DFT results

chalcopyrite CdGeAs₂ [I-42d], Na_Ge, site fraction 1/8 / r2SCAN / lattice constant a: 5.966 Å / lattice constant c: 11.61 Å / mean distance from the doped site to its 4 nearest neighbours: 2.730 Å / change in volume per atom: 2.107 %
Nb₂AsP [Pc] / PBEsol / lattice constant a: 4.785 Å / lattice constant b: 9.558 Å / lattice constant c: 6.198 Å